{"formula": "elementary step SiBr2Cl2* + * → SiBrCl2* + Br* on tetragonal WSi2(112) with Si termination", "xc": "rev-vdW-DF2", "TS Si···Br distance (bond cleavage) [Å]": 2.29, "magnitude of the TS imaginary frequency with the slab atoms held fixed [1/cm]": 73, "net Bader charge on the adsorbate in the activated complex [e]": -0.28, "zero-point energy correction to the forward activation energy [eV]": -0.02}
{"formula": "SiBr2(CH3)2* → SiBr(CH3)2* + Br* on W(110)", "xc": "rev-vdW-DF2", "remark": "the barrier may be too low, as DFT didn't follow the whole path", "TS Si···Br distance (bond cleavage) [Å]": 2.46, "magnitude of the TS imaginary frequency with the slab atoms held fixed [1/cm]": 104, "net Bader charge on the adsorbate in the activated complex [e]": -0.17, "zero-point energy correction to the forward activation energy [eV]": -0.02}